DFT results

| crystal | case | theory | remark | result |
|---|---|---|---|---|
| polar o-HfO₂ with 3.12% of the cations replaced by Cd and 1.56% of the O sites left vacant as compensation | stress-free, one quasi-random Hf31CdO63 cell, uniform polarization reversal with the polar and spacer layers swapping roles | LDA | not checked against measurements; another path to the same state is lower | switching barrier Eb 142.8 meV per formula unit |
| polar orthorhombic (Pca21) ZrO2 with Y on 6.25% of the cation sites and compensating vacancies on 1.56% of the O sites | (001) film at 0% biaxial strain, one quasi-random Zr30Y2O63 cell, uniform polarization reversal with oxygen crossing the cation planes, through Pbcm | HSE06 on r2SCAN+rVV10 geometries | not checked against measurements | switching barrier Eb 167.6 meV per formula unit |
| Ca and Hf co-doped wurtzite GaN (8.33% and 8.33% of cation sites, respectively) | stress-free, one quasi-random Ga40Ca4Hf4N48 cell, uniform polarization reversal through the layered hexagonal structure | HSE06 on r2SCAN+rVV10 geometries | not checked against measurements | switching barrier Eb 347.0 meV per formula unit |
| polar o-HfO₂ with 6.25% of the cations replaced by Al and 1.56% of the O sites left vacant as compensation | (001) film at -1% biaxial strain, one quasi-random Hf30Al2O63 cell, lowest unconstrained path found for polarization reversal in 32 formula units | HSE06 on r2SCAN+rVV10 geometries | not checked against measurements; the path passes a structure below both polar states | switching barrier Eb 42.3 meV per formula unit |
| HfO₂ (polar orthorhombic, No. 29) doped with Lu and Ta on 6.25% and 6.25% of the cation sites respectively | stress-free, one quasi-random Hf28Lu2Ta2O64 cell, uniform polarization reversal with oxygen crossing the cation planes, through Pbcm | HSE06 on r2SCAN+rVV10 geometries | not checked against measurements | switching barrier Eb 193.4 meV per formula unit |
| Ce-alloyed polar Pca2₁ Hf₀.₅Zr₀.₅O₂ with Ce on 6.25% of cation sites | (111) film at 0% biaxial strain, one quasi-random Hf15Zr15Ce2O64 cell, uniform polarization reversal with the polar and spacer layers swapping roles | HSE06 on r2SCAN+rVV10 geometries | not checked against measurements | switching barrier Eb 48.6 meV per formula unit |
| Ti-alloyed polar Pca2₁ Hf₀.₅Zr₀.₅O₂ with Ti on 18.8% of cation sites | stress-free, one quasi-random Hf13Zr13Ti6O64 cell, uniform polarization reversal with the polar and spacer layers swapping roles | r2SCAN+rVV10 | not checked against measurements | switching barrier Eb 37.3 meV per formula unit; energy of the switched state referenced to the as-built state, dopants staying on the same sites -7.5 meV per formula unit; half of the polarisation reversal 2P_s along the c-axis 47.1 μC cm⁻² |
| polar orthorhombic (Pca21) Hf0.5Zr0.5O2 with Co on 3.12% of the cation sites and compensating vacancies on 1.56% of the O sites | stress-free, one quasi-random Zr16Hf15CoO63 cell, lowest unconstrained path found for polarization reversal in 32 formula units | r2SCAN+rVV10 | not checked against measurements | switching barrier Eb 44.7 meV per formula unit |
| ZrO₂ (polar orthorhombic, Pca2_1) co-doped with Al on 6.25% and Ge on 3.12% of cation sites, with charge-compensating vacancies on 1.56% of the O sublattice | stress-free, one quasi-random Zr29Al2GeO63 cell, lowest unconstrained path found for polarization reversal in 32 formula units | HSE06 on r2SCAN+rVV10 geometries | not checked against measurements; the polar phase is strongly distorted; may be too low | switching barrier Eb 87.7 meV per formula unit |
| wurtzite ZnO alloyed with Cd at 4.17% of the cation sites | stress-free, one quasi-random Zn46Cd2O48 cell, lowest unconstrained path found for polarization reversal in 48 formula units | PBEsol | not checked against measurements | switching barrier Eb 56.7 meV per formula unit |
| wurtzite AlN with B on 8.33% of the cation sites | (0001) film at +2% biaxial strain, one quasi-random Al44B4N48 cell, uniform polarization reversal through the layered hexagonal structure | r2SCAN | not checked against measurements | switching barrier Eb 289.7 meV per formula unit; energy of the switched state referenced to the as-built state, dopants staying on the same sites 0.0 meV per formula unit |
| Ca and Ti co-doped wurtzite GaN (16.7% and 16.7% of cation sites, respectively) | stress-free, one quasi-random Ga32Ca8Ti8N48 cell, lowest unconstrained path found for polarization reversal in 48 formula units | HSE06 on r2SCAN+rVV10 geometries | not checked against measurements | switching barrier Eb 67.2 meV per formula unit |
| wurtzite AlN alloyed with Sc at 33.3% of the cation sites | (0001) film at +3% biaxial strain, one quasi-random Al32Sc16N48 cell, lowest unconstrained path found for polarization reversal in 48 formula units | LDA | not checked against measurements | switching barrier Eb 24.3 meV per formula unit |
| wurtzite Ga₀.₇₅Sc₀.₂₅N alloyed with Lu at 2.08% of the cation sites | stress-free, one quasi-random Ga35Sc12LuN48 cell, uniform polarization reversal through the layered hexagonal structure | r2SCAN | not checked against measurements | switching barrier Eb 267.0 meV per formula unit; energy of the switched state referenced to the as-built state, dopants staying on the same sites 3.9 meV per formula unit; half of the polarisation reversal 2P_s along the c-axis 120.0 μC cm⁻² |
| wurtzite Al₀.₈₃Sc₀.₁₇N alloyed with Gd at 8.33% of the cation sites | stress-free, one quasi-random Al36Sc8Gd4N48 cell, uniform polarization reversal through the layered hexagonal structure | r2SCAN+rVV10 | not checked against measurements | switching barrier Eb 170.8 meV per formula unit; energy of the switched state referenced to the as-built state, dopants staying on the same sites 4.0 meV per formula unit |
| wurtzite-structure Ga₀.₇₅Sc₀.₂₅N with 12.5% anion-site occupancy by oxygen and 4.17% charge-compensating metal-site vacancies | stress-free, one quasi-random Ga34Sc12N42O6 cell, uniform polarization reversal through the layered hexagonal structure | PBEsol | not checked against measurements | switching barrier Eb 219.8 meV per formula unit; energy of the switched state referenced to the as-built state, dopants staying on the same sites 6.4 meV per formula unit |